First-principles data

GaInSb2 [P3m1, no. 156] / r2SCAN / lattice constant a: 4.472 Å / lattice constant c: 7.405 Å / density: 5.543 g/cm³ / mean distance to the nearest neighbour: 2.710 Å / mean distance from Ga to its 4 nearest neighbours: 2.704 Å
red lead (Pb3O4) [P42/mbc, no. 135], Ti-for-Pb substitution (Ti_Pb) (3-fold site), sublattice concentration 1/12 / HSE06 / lattice constant c: 6.738 Å / mean distance from the doped site to its 3 nearest neighbours: 1.802 Å / change in volume per atom: -0.506 %
CaBa3O4 [Pm-3m, no. 221] / rigid-ion Morse (force field) / bulk modulus: 62 GPa
Zn3CdO4 [R-3m, no. 166] / PBEsol / shear modulus (Hill average): 59.95 GPa / Young's modulus (Hill average): 161.4 GPa / elastic constant C11: 254.8 GPa / elastic constant C12: 138.4 GPa